Simulation summary

Q: What does HSE06 hybrid DFT give for Ti_Si associated with H near the HfO₂/SiO₂/Si₀.₇₅Ge₀.₂₅(001) interface, Si₀.₇₅Ge₀.₂₅ strained to Si (3.2 Å below interface 1 on the Si₀.₇₅Ge₀.₂₅ side, top SiO₂/Si₀.₇₅Ge₀.₂₅(001) interface) (remark: one site in one model; not checked against measurements)?
A: The Eb (positive = bound) vs. H_i at 6.6 Å depth in Si₀.₇₅Ge₀.₂₅, EF = (EV + EC)/2 of Si₀.₇₅Ge₀.₂₅ is 1.46 eV and the hydrogen binding energy (> 0 if bound) relative to the interstitial 6.6 Å within Si₀.₇₅Ge₀.₂₅, EF at the CBM of Si₀.₇₅Ge₀.₂₅ is 1.11 eV.